Calculated properties

Calculations on H_i in a-In-Sn-Zn-O (In:Sn:Zn = 3:1:2) (average of 3 sites, each surrounded by 1 In + 1 Sn) with HSE (remark: a learned potential made the glass; not checked against measurements; in r2SCAN it would probably ionise first at some sites; a larger cell would probably lower r2SCAN's barrier at some sites) yield a lowest E_m for one H jump from metal to metal, charge -1 of 0.52 eV.

Calculations on Pd_{i} in Aurivillius-phase strontium bismuth tantalate (Cmc2_1) (μ_i = μ_i(pure element) for every species) with rev-vdW-DF2 with HSE06 band edges (remark: a lower state may be missing; not checked against measurements) yield a defect formation energy at mid-gap of 1.48 eV and a favoured charge state with the Fermi energy at the middle of the band gap of 2 e.

With HSE, we obtain for the arsenic-vacancy–fluorine complex near the interface of Al2O3-capped cation-terminated In0.5Ga0.5As(001) (4.9 Å into the In0.5Ga0.5As from interface 1, its upper cation-terminated (001) face against Al2O3) (remark: one site in one model) a net spin polarization N↑ − N↓ in charge state +2 of 0.00 μB, a closest-neighbor bond length of the F atom, to In, charge state +2 of 2.181 angstrom and a net atomic charge on the F atom from IAO population analysis, charge state +2 of -0.56 e.

With DFT-LDA, we obtain for rock salt AlN with Mg on 8.33% of the cation sites and V on 4.17% of the cation sites (stress-free, one quasi-random Al42Mg4V2N48 cell) (remark: the same calculation in HSE06 missed its lab check) a calculated electronic band gap (counting any defect levels) of 0.50 eV.

Calculations on Si on one Ru site paired with F displaced from the center of a second, vacant Ru site in hexagonal Ru (ruthenium) (P6_3/mmc) (separated by 3.64 Å, their lattice sites by 4.27 Å, 3 host atoms adjacent to both, 3 Ru around F, 96-site supercell) with r²SCAN yield an excess relaxation volume of the pair over the two separated defects combined of -0.2 Å3, a largest shift in position of any host atom of 0.05 angstrom, a net Bader charge of silicon of 0.34 e, a d_min(Si-Ru) of 2.61 angstrom, a displacement of Si from the ideal lattice site of 0.05 angstrom and a net Bader charge of fluorine of -0.67 e.

With LAK on r²SCAN geometries, we obtain for an In atom (bonded to 6 O; 3.71 Å from the defect) at interstitial H (charge -1; as H on metal; nearest metals In at 1.8 Å, Ga at 2.3 Å, In at 2.9 Å, In at 2.9 Å and In at 3.7 Å) in amorphous In-Ga-Zn oxide (In:Ga:Zn = 10:1:1) (remark: such values missed their lab check, which had only other elements; a learned potential made the glass; usually not the lowest form at this charge) a ¹¹⁵In nuclear quadrupole coupling constant (C_Q) of 384 MHz.

Calculations on Pt on Ba's site in rhombohedral BaTiO3 (R3m) with DD-RSH-CAM yield an emission FWHM at 300 K for electron capture in charge state +1 of 0.73 eV.

Calculations on the gas-phase protolysis MnCp2 + HI → MnCpI + CpH with PBE0-D3(BJ)//ωB97X-D3(BJ) (remark: the same calculation in ωB97M-V missed its lab check on activation energies; a ground state's spin is unsure) yield an activation enthalpy at 298 K (from separated reactants, sextet path) of 2.0 kJ/mol.